Calculated properties

CsPbInBr5Cl (P1) was studied in DD-PBE0, where its theoretical bandgap equals 4.7 eV.